{"compound": "monoclinic La2SiO5", "space_group": "No. 15", "system": "(10-1) surface plane, half a layer of O termination above O", "method": "DFT-r2SCAN", "outer atoms move out from slab middle (O) [Å]": -0.21}
{"compound": "orthorhombic CdSbS2Cl", "space_group": "No. 62", "system": "Sb_Cd", "method": "r2SCAN with HSE06 band edges", "remark": "further charges may be stable", "emission width at 300 K (electron capture at charge +3) [eV]": 0.40}
{"compound": "Ba3SrZn2W2O12", "space_group": "R3m", "system": "V on Zn's site, site 3a at 0 0 0.12, in the growth that favours it most", "method": "r2SCAN with HSE06 band edges", "remark": "further charges may be stable", "formation energy with Fermi level at valence band top (charge +3) [eV]": -8.54, "formation energy with Fermi level at valence band top (charge +2) [eV]": -5.83, "formation energy with Fermi level at valence band top (charge +1) [eV]": -2.88, "formation energy with Fermi level at valence band top (charge 0) [eV]": 0.39}
{"compound": "Y3InO6", "space_group": "R-3", "system": "O vacancy, site 18f at 0.03 0.21 0.4", "method": "DFT-HSE06", "remark": "further charges may be stable", "transition level above valence band (+2/+1) [eV]": 2.88, "transition level below conduction band (+2/+1) [eV]": 2.32, "transition level above valence band (+1/0) [eV]": 3.09, "transition level below conduction band (+1/0) [eV]": 2.11}
{"compound": "ferroelectric orthorhombic HfO2", "system": "Sr_Hf–Al_Hf complex", "method": "DFT-r2SCAN", "remark": "the host may rearrange around Al_Hf–Sr_Hf(-1)", "metastable transition level above valence band (-1/-2) [eV]": 1.10}
{"compound": "monoclinic RhSr2SbO6", "space_group": "No. 14", "system": "(10-1) surface plane, 2 O termination above O, from the bulk band edges", "method": "DFT-r2SCAN", "electron affinity [eV]": 4.12}
{"compound": "orthorhombic C8H4N4O2Pb", "space_group": "No. 20", "system": "(111) surface plane, H termination above 2 N, from the bulk band edges", "method": "r2SCAN+rVV10", "ionization energy [eV]": 6.64}
{"compound": "wurtzite AlN", "space_group": "P63mc", "system": "Hf on Al's site next to S on N's site", "method": "DFT-HSE06", "net spin moment (charge +2) [μB]": 0, "net spin moment (charge +1) [μB]": 1, "net spin moment (charge 0) [μB]": 2}